* MgZn$_5$Sb$_4$ [#111], 3 GPa: PBE volume strain ε$_V$ -5.887 %
* YLuAl6O12 [P1]: r²SCAN (remark: doubtful) reciprocal of the direction-averaged inverse hole effective mass 3.449 m₀
* AuCuSn$_2$ [#148], under biaxial strain of +2% in the (0001) plane: SCAN D(E) averaged from about 0.4 eV below to about 0.4 eV above E$_F$ 0.314 states/eV per atom
* matlockite-type BiOCl: PBE+D3(BJ) cell parameter a 3.907 Å, lattice parameter c 7.328 Å, D$_{calc}$ 7.731 g/cm3, average nearest-neighbour interatomic distance 2.576 Å [expt.: a = 3.883, c = 7.347 Å (tetragonal), density = 7.72 g/cm³ (tetragonal, 298 K)]
* MoSSe [#187], under biaxial strain of +2.4% in the (0001) plane: PBE+D3(BJ) calculated direct band gap 0.601 eV
* Co$_3$PtNi$_8$ [#12]: MACE-MPA-0 (machine-learned potential) K$_0$ 221 GPa
* In$_3$Ga$_2$AlP$_6$ [#8]: HSEsol calculated direct band gap 1.541 eV
* L10 NiPt [#123]: PBEsol cell volume per atom 12.8 A^3/atom